formula; space group; case; theory; remark; result; experiment
Al3NP2; No. 44; substitutional carbon impurity at the nitrogen site (C_N), 1/9 substitution; HSE06; -; "calculated maximum bandgap in the neighbourhood of the Fermi energy 0.904 eV; calculated E_LUMO − E_HOMO 0.000 eV"; -
Pd2Mg4Sr; No. 136; -; r²SCAN; -; "lattice constant a 8.330 angstrom; lattice parameter c 4.415 angstrom"; -
(11-20) Rh2SrO6 surface; No. 162; thickness t = 7.8 Å; PBEsol+DMFT; -; "long-time d-shell moment in the paramagnet (maximum over sites) 0.375 μ_B; max. d-shell μ_inst 1.456 μ_B; ratio of the quasiparticle effective mass to the band mass 1.226"; -
HfPdSi2; Pmc21; (010) surface, 20.9 Å film; EV93; -; E_vac − E_F 3.07 eV; -
Zr4AsSeS4; No. 8; -; r2SCAN+D3(BJ)-ATM; doubtful: it includes the strain energy of another functional's geometry; formation enthalpy -1.72 eV/atom; -
(10-10) RhNaRb2Cl6 surface; No. 164; thickness t = 12.0 Å; SG4; -; specific surface energy 0.08 J m-2; -
Mo3Ta2S10; No. 8; two-dimensional (2D) nanosheet, 1L nanosheet; rev-vdW-DF2; -; density of electronic states g(E) within roughly 0.2 eV on either side of the Fermi level 0.317 states/eV per atom; -
Y2TiNbGe2; P-4m2; neutral Nb-on-Y antisite, 24-atom cell, from the pure elements; MS2; doubtful: it includes the strain energy of another functional's geometry; defect formation energy 1.36 eV; -
Ti3CAsN; No. 164; neutral carbon monovacancy (V_C), calculated in a cell of 48 atoms; r²SCAN; -; density of electronic states g(E) within roughly 0.4 eV on either side of the Fermi level 0.412 states/eV per atom; -
VNbTaN3; No. 156; -; GGA-PBEsol; -; "reflectance (589 nm) 47.60 %; real refractive index (589 nm) 4.523; real refractive index (193 nm) 2.500"; -
Au4Cu2Zn3; C2/m; (010) surface, 5.7 Å film; HSE06; doubtful: it includes the strain energy of another functional's geometry; specific surface energy 1.15 J m-2; -
Pb2Ga3Zn6Sr3Ge; No. 42; -; r²SCAN; -; average nearest-neighbor distance around Pb (CN = 5) 2.802 angstrom; -
ZrRu2Sn; P4/mmm; neutral Ru-on-Sn antisite, 32-atom cell, from the pure elements; vdW-DF3-opt1; -; defect formation energy 2.12 eV; -
Al6CuCo5; No. 65; -; GGA-PBEsol; without LO-TO splitting; maximum zone-center phonon frequency (no LO-TO splitting) 378 cm⁻¹; -
(11-20) ZnCdMg2Te4 surface; No. 160; thickness t = 11.2 Å; MACE-MPA-0 (machine-learned potential); -; specific surface energy 0.23 J m-2; -
TaB2; P-3m1; -; r2SCAN+SOC; -; density of electronic states g(E) within roughly 0.4 eV on either side of the Fermi level 0.326 states/eV per atom; -
SnBe2GeP4; No. 82; substitutional lead impurity at the germanium site (Pb_Ge), 1/4 substitution; HSE06; -; "lattice constant a 5.315 angstrom; lattice parameter c 10.70 angstrom; average distance from the dopant site to its 4 nearest neighbors 2.550 angstrom; atomic volume change ΔΩ/Ω_0 2.155 %"; -
(100) zinc selenide surface; No. 59; thickness t = 4.0 Å; HSE06; -; EA 3.20 eV; ZnSe (cubic, F-43m): electron affinity 4.09 eV
Ga6Fe6Hf; No. 71; neutral gallium monovacancy (V_Ga) (site 2 of 3), 26-atom cell, μ_i = μ_i(pure element); BEEF-vdW; doubtful: it includes the strain energy of another functional's geometry; defect formation energy 2.34 eV; -
Ga5AlSn; P4/mmm; neutral C interstitial, 28-atom cell, from the pure elements; r2SCAN+SOC; doubtful; defect formation energy 4.91 eV; -
AlCoIrTa; No. 160; neutral iridium monovacancy (V_Ir), 32-atom cell, μ_i = μ_i(pure element); rev-vdW-DF2; doubtful: it includes the strain energy of another functional's geometry; defect formation energy 2.57 eV; -
Zn3MgSi2O8; No. 5; neutral magnesium-on-zinc antisite (Mg_Zn) (site 1 of 2), calculated in a cell of 28 atoms; LDA; -; "calculated maximum bandgap in the neighbourhood of the Fermi energy 3.289 eV; calculated E_LUMO − E_HOMO 3.289 eV"; -
InSe3; No. 1; two-dimensional (2D) nanosheet, 2-layer stack; HSE06+D3; -; cleavage energy E_cl 0.22 J m-2; -
(100) Y2MgS3 surface; No. 139; thickness t = 7.6 Å; HSE06; doubtful: it includes the strain energy of another functional's geometry; specific surface energy 1.05 J m-2; -
Mo3TiSe8; No. 187; substitutional arsenic impurity at the selenium site (As_Se) (site 2 of 4), 1/24 substitution; r2SCAN+D3(BJ); -; ΔE_sub 1.50 eV; -
(110) PdRhSc2 surface; No. 123; thickness t = 9.0 Å; vdW-DF-cx; -; E_vac − E_F 3.35 eV; -
K2PdF4; C2/m; -; HSE06; -; min. internuclear distance 1.972 angstrom; -
(11-20) MnYC2 surface; No. 194; thickness t = 5.0 Å; HSE06; doubtful: the cells may differ in a second way, such as a distortion that only some of them made, so their differences needn't come from the stated change; magnetic moment 0.69 Bohr magnetons per atom; -
Pb2SrO2Cl2; No. 12; neutral lead-on-strontium antisite (Pb_Sr), 28-atom cell, μ_i = μ_i(pure element); r2SCAN+rVV10; -; defect formation energy 4.28 eV; -
(11-20) InCuAgAu surface; No. 156; thickness t = 6.0 Å; GGA-PBEsol; doubtful; density of electronic states g(E) within roughly 0.2 eV on either side of the Fermi level 0.370 states/eV per atom; -
(100) Mo10Ta surface; No. 12; thickness t = 5.6 Å; HSE06; -; density of electronic states g(E) within roughly 0.2 eV on either side of the Fermi level 0.822 states/eV per atom; -
Bi2Sc6SbSe3; No. 12; -; r²SCAN; -; atomic volume 23.3 Å^3/atom; -